DFT results

formula; symmetry; theory; formation energy [eV per atom]
LiCrO2; Fd-3m; r2SCAN+U; -2.41
Zr4MoAu3; P4/mmm; DFT (r2SCAN); -0.43
Mg2In3Ga4; P-1; DFT (r2SCAN); -0.02
PtCu4Si; C2/m; DFT (r2SCAN); -0.17
La2CuAu3Si4; P-4m2; DFT (r2SCAN); -0.63
Hf2Cu5Zn5; Pmmm; DFT (r2SCAN); -0.17
K3PbNp3S8; R-3m; r2SCAN+rVV10; -1.67
Ag2NiCr2Se6; C2/m; DFT (r2SCAN); -0.47
MnPt2Sn4; R-3m; DFT (r2SCAN); -0.42
Ca2Ni4GeP3; P-4m2; DFT (r2SCAN); -0.80
V4ZnGeC2; P-6m2; DFT (r2SCAN); -0.47
C6H6ClN5; P21; r2SCAN+rVV10; -0.03